First-principles data

hexagonal GaAuCu6 (P-6m2, No. 187) / r2SCAN / single-crystal elastic constant C11 229 GPa / single-crystal elastic constant C12 131 GPa / single-crystal elastic constant C13 106 GPa / single-crystal elastic constant C33 251 GPa / single-crystal elastic constant C44 39.3 GPa
trigonal PuLi2Rb3F9 (P-3m1, No. 164) / r2SCAN+U / first-neighbor distance r(Li–F) 1.91 Å / first-neighbor distance r(Pu–F) 2.15 Å / first-neighbor distance r(Rb–F) 2.76 Å
orthorhombic ZnNa2H4 (Pnma, No. 62) / r2SCAN / main component V_zz of the EFG tensor at Zn -1.29 ×10²¹ V/m² / η_Q(Zn) 0.52 / absolute value of the nuclear quadrupole coupling constant of zinc 3.80 MHz / position of the highest-frequency peak in the zinc NQR spectrum 1.09 MHz
HfFeIn5 (P4/mmm) / r2SCAN / (ρλ)_max (worst transport axis) 23.6 ×10⁻¹⁶ Ω m²
tetragonal NiVLaP2 (I-4m2, No. 119) / r2SCAN / reflectance at 450 nm 46 % / reflectance at 550 nm 45 % / reflectance at 633 nm 50 % / reflectance at 650 nm 52 %
tetragonal NiAg2Ba2O2Se2 (I4/mmm, No. 139) / r2SCAN / average Ag Bader charge 0.25 e / average Ba Bader charge 1.47 e / average Ni Bader charge 1.11 e / average O Bader charge -1.35 e / average Se Bader charge -0.93 e
monoclinic Be2GeCl6 (C2/c, No. 15) / r2SCAN / volume per atom 22.6 A^3/atom
hexagonal Ga3Mg4 (P63/m, No. 176) / r2SCAN / Ga 4s electron count per atom (filled states) 1.5 / occupied Ga 4s band center relative to the Fermi level -5.86 eV / Ga 4p electron count per atom (filled states) 2.8 / occupied Ga 4p band center relative to the Fermi level -3.18 eV
monoclinic In3Ta4Ti2C3 (C2/c, No. 15) / r2SCAN / In 5p electron count per atom (filled states) 2.3 / occupied In 5p band center relative to the Fermi level -3.59 eV / C 2p electron count per atom (filled states) 3.3 / occupied C 2p band center relative to the Fermi level -4.84 eV
orthorhombic AgCu9 (Cmmm, No. 65) / r2SCAN / real part of the relative permittivity at 633 nm -10 / imaginary part of the dielectric function at 633 nm 8.0
orthorhombic La3SeS2 (Immm, No. 71) / r2SCAN+rVV10 / lanthanum 5d density of states at the Fermi energy per eV per lanthanum atom 0.83 / lanthanum 4f density of states at the Fermi energy per eV per lanthanum atom 0.21 / selenium 4p density of states at the Fermi energy per eV per selenium atom 0.065 / sulfur 3p density of states at the Fermi energy per eV per sulfur atom 0.064
monoclinic Ag2LaCl5 (C2/c, No. 15) / r2SCAN+rVV10 shifted to the HSE06 gap / refractive index at 589 nm at 21° to the c axis 1.88 / refractive index along the b axis at 589 nm 1.93 / real part of the refractive index at 589 nm with the electric field 42° off the a axis 1.94